formula & symmetry & case & theory & result \\
\hline
Cu-Au-Sn compound CuAuSn8 & C222, no. 21 & - & DFT-HSE06 & lowest q = 0 optical phonon frequency ν_opt (minus sign if imaginary) 33.00 cm-1 \\
indium silicide (InSi5) & P4/mmm, no. 123 & fixed InAl5 cell & LAK & DOS near E_F (about ±0.2 eV) 0.428 states/eV per atom \\
Ta-In compound Ta3In & Pm-3n, no. 223 & - & DFT-r2SCAN & DOS near E_F (about ±0.2 eV) 1.356 states/eV per atom \\
Ta-W-V compound Ta3W2V & P4/mmm, no. 123 & - & DFT-r2SCAN & volume per atom 16.5 Å3/atom \\